With DFT (LDA), we obtain for a nanosheet of Ge2PtSe2Te2 [C2/m] (1 layer) a calculated minimum vertical band gap of 0.975 eV. With HSEsol, we obtain for the (11-20) surface plane of Y3PdAg2 [P-3m1] (10.0 Å film) an E_vac − E_F of 3.24 eV. Calculations on a nanosheet of bismuth selenobromide [P3m1] (4 layers) with rVV10 yield a cleavage energy E_cl of 0.36 J/m². With DFT-HSE06, we obtain for the (100) surface of FrAuI2Cl [I4/mmm] (12.2 Å film) an electron affinity (EA) of 4.88 eV. Calculations on RbKGeF6 [P3m1] with SevenNet-0 (machine-learned potential) yield a compression modulus of 18 GPa. With DFT (LDA), we obtain for SrCF [C2/m] a compression modulus of 66 GPa. Calculations on Mg4ZrZn5 [P4/mmm] with PET-OMat-S (machine-learned potential) yield a shear modulus (VRH average) of 21.10 GPa, a Young's modulus (Voigt–Reuss–Hill average) of 56.41 GPa, a stiffness matrix element C11 of 66.96 GPa, a stiffness matrix element C12 of 52.95 GPa, a stiffness matrix element C13 of 53.70 GPa and a stiffness matrix element C33 of 64.32 GPa. With DFT-PBEsol, we obtain for the (110) surface of B2 PtAl [Pm-3m] (6.5 Å film) a surface formation energy of 1.21 J/m². Calculations on Sb replacing S in Zn4SSe3 [P-43m] (1 in 4) with DFT-PBEsol yield a substitution energy E_sub of 2.77 eV. With MS1, we obtain for the (1 0 0) surface plane of dinickel silicide [P4/nmm] (15.3 Å film) a density of electronic states g(E) within roughly 0.2 eV on either side of the Fermi level of 0.278 states/eV per atom. Calculations on SnCd3Se4 [I-42m] with DFT-r2SCAN yield a volume per atom of 31.1 Å³/atom. With r²SCAN+D4, we obtain for a neutral vacant F site (site 3 of 3) in Cs3CuF6 [P-1] (30-atom cell, from the pure elements) (remark: doubtful: it includes the strain energy of another functional's geometry) a defect formation enthalpy ΔH_f of 2.44 eV. With DFT-r2SCAN, we obtain for a neutral vacant U site in U2AsN2 [P-3m1] (30-atom cell) a density of electronic states g(E) within roughly 0.4 eV on either side of the Fermi level of 0.766 states/eV per atom, a degree of spin polarisation around E_F of 84.58 %, a total spin moment per cell of 12 μB and a maximum local spin moment of 1.297 μB. Calculations on a neutral vacant Os site in Ba2OsH6 [Fm-3m] (36-atom cell, from the pure elements) with DFT-r2SCAN yield a defect formation enthalpy ΔH_f of 5.80 eV. Calculations on Al replacing C (site 1 of 3) in Cu2C3S3 [P-1] (1 in 12) with r²SCAN+SOC yield a density of electronic states g(E) within roughly 0.4 eV on either side of the Fermi level of 0.235 states/eV per atom. With DFT-r2SCAN, we obtain for the (010) surface of HfNb3C2N2 [Cm] (6.1 Å film) (remark: doubtful: the cells may differ in a second way, such as a distortion that only some of them made, so their differences needn't come from the stated change) a surface formation energy of 2.95 J/m². Calculations on B replacing P in Zr4CuP [P4/mcc] (1 in 4) with DFT-HSE06 yield a substitution energy E_sub of 2.24 eV. Calculations on the (10-10) surface plane of WNi2 [P6/mmm] (3.5 Å film) with BEEF-vdW yield an E_vac − E_F of 5.02 eV. With r²SCAN+SOC, we obtain for Zn replacing Ga in SrIn6Ga2 [P4/mmm] (1 in 8) (remark: doubtful: it includes the strain energy of another functional's geometry) a substitution energy E_sub of 0.04 eV. With AM05, we obtain for a neutral Au vacancy (next to 8 Au, 2 Mg and 2 Zr) in MgZrAu6 [C2/m] (32-atom cell, from the pure elements) (remark: doubtful: it includes the strain energy of another functional's geometry) a defect formation enthalpy ΔH_f of 1.43 eV. With DFT-HSE06, we obtain for the (1 0 1) surface plane of CaLa4Au5 [P4/mmm] (10.8 Å film) a calculated band gap of 0.00 eV. With EAM (force field), we obtain for the (1 0 0) surface plane of TiNi2Cu [Pmmn] (6.3 Å film) a surface formation energy of 1.67 J/m². Calculations on the (10-10) surface plane of YPt2Ga [P63/mmc] (11.3 Å film) with DFT-r2SCAN yield a density of electronic states g(E) within roughly 0.2 eV on either side of the Fermi level of 0.464 states/eV per atom. With DFT-r2SCAN, we obtain for Tl replacing Pb (3-fold site) in tetragonal lead(II,IV) oxide (1 in 12) a substitution energy E_sub of 1.90 eV. Calculations on the (1 0 0) surface plane of MgSc2Ge2 [P4/mbm] (13.9 Å film) with DFT-HSE06 yield a density of electronic states g(E) within roughly 0.2 eV on either side of the Fermi level of 0.228 states/eV per atom. With DFT-HSE06, we obtain for As replacing Ge (next to 3 Ge and 1 Si) in SiGe [Cmc21] (1 in 18) (remark: doubtful: it includes the strain energy of another functional's geometry) a substitution energy E_sub of 0.48 eV. With DFT-r2SCAN, we obtain for the (110) surface of Ba2YNbO6 [Fm-3m] (5.9 Å film) an IP of 5.20 eV. With r²SCAN+D3(BJ), we obtain for a neutral vacant S site (3-fold site) in aluminum thiophosphate [C2/m] (48-atom cell, from the pure elements) a defect formation enthalpy ΔH_f of 1.56 eV. With DFT-r2SCAN, we obtain for a neutral vacant Ga site in Hf5IrGa2 [Fmmm] (32-atom cell) a density of electronic states g(E) within roughly 0.4 eV on either side of the Fermi level of 0.941 states/eV per atom. With vdW-DF-C09, we obtain for the (10-10) surface plane of Mg3La3IrPd2 [P-62m] (6.5 Å film) an E_vac − E_F of 2.35 eV. With r²SCAN+SOC, we obtain for Hg2Zn3S5 [Imm2] a calculated minimum vertical band gap of 1.011 eV. With OFR2, we obtain for rock-salt InP [Fm-3m] a density of electronic states g(E) within roughly 0.4 eV on either side of the Fermi level of 0.504 states/eV per atom.